How well do first-principles methods describe Mg(IO3)2·4H2O (P21/c)?

Density
- calculated, r²SCAN+rVV10: 3.39 g/cm³
- lab: 3.3 g/cm³ (286.65 K)
- lab: 3.283 g/cm³